According to HSE06 ΔSCF on r2SCAN+rVV10 geometries, an O atom (bonded to C, and to La of the surface; accepting an H bond from O) of intact adsorbed HCOOH on hydroxylated hexagonal La$_2$O$_3$(0001) surface at a coverage of 10.0 OH nm⁻² (adsorbed at a surface density of 0.83 × 10¹⁴ per cm²) (remark: not checked against measurements; one of several forms of this termination; the surface is metastable, as it has a lower form; at best metastable, as a reacted form is lower; a bond of the surface opens; a little less sure, as it converged slowly) has an O 1s binding energy minus that of O bonded to C in gaseous HCOOH of -4.50 eV.